First-principles data

* Al₃PAsSb [P1, no. 1], Zn_Al defect (site 6 of 6), on 1 of 24 sublattice sites: r²SCAN unit-cell parameter a 4.042 Å, cell length b 7.119 Å, unit cell dimension c 10.83 Å, average distance from the impurity site to the 4 nearest atoms 2.519 Å, volume change per atom -0.395 %
* AlRu₂Ce₂ [Cmce, no. 64], (110)-oriented surface, 10.1 Å thick layer: r2SCAN+SOC work function Φ 3.17 eV
* AlPd₂Ba [R3̄m, no. 166]: r2SCAN+rVV10 DOS within ~0.4 eV of EF 0.426 states/eV per atom
* AlTiZrSc [P4/nmm, no. 129], (100)-oriented surface, 8.3 Å thick layer: GGA-PBEsol work function Φ 3.62 eV
* Ga4P2AsSb [P2221], N substituting for P (site 1 of 2), 1 in 8: MS0 calculated ε(lowest unoccupied) − ε(highest occupied) 0.000 eV
* Nb₂CSe₂ [P3̄m1, no. 164], 2D form, 2L: HSEsol (remark: doubtful) work function Φ 5.26 eV
* GaRuZrSc [P4mm, no. 99], (110)-oriented surface, 11.5 Å thick layer: HSE DOS within ~0.2 eV of EF 0.533 states/eV per atom
* AgPdZr [P6₃/mmc, no. 194], Zr_Pd× defect, supercell size: 36 atoms: r2SCAN+SOC DOS within ~0.4 eV of EF 0.714 states/eV per atom
* InZnLa₆ [I4/mmm, no. 139]: SevenNet-l3i5 (machine-learned potential) (remark: doubtful: it relaxed to a cell whose proportions differ from the given one's by over 8%) bulk elastic modulus 36 GPa
* Pt₂Ta [Pnma, no. 62]: EAM (force field) (remark: doubtful: it relaxed to a cell whose proportions differ from the given one's by over 8%; without LO-TO splitting) maximum zone-center phonon frequency (no LO-TO splitting) 154 cm-1
* WZr₂Si₂ [P4/mbm, no. 127], V_Zr× defect, 30-atom supercell, elemental reference states: PET-OMAD-S (machine-learned potential) E_f 4.20 eV
* Mg4NiRhCo2Sb4 [I222]: HSE (remark: doubtful: it includes the strain energy of another functional's geometry) excess enthalpy over a mechanical mixture of Ibam Mg₂RhCoSb₂ and Ibam Mg₂NiCoSb₂ -7.795 meV/atom